Calculations on a (100)-oriented film of In6Al (≈12 Å thick, In → Cd substitution at the outermost In sites) with PBEsol yield a work function φ of 3.67 eV. Calculations on B3 AlP with r2SCAN yield a hole effective mass mh* harmonically averaged over directions of 0.363 mₑ and a frequency of the highest optical mode at Γ in the computed cell of 440.6 cm-1.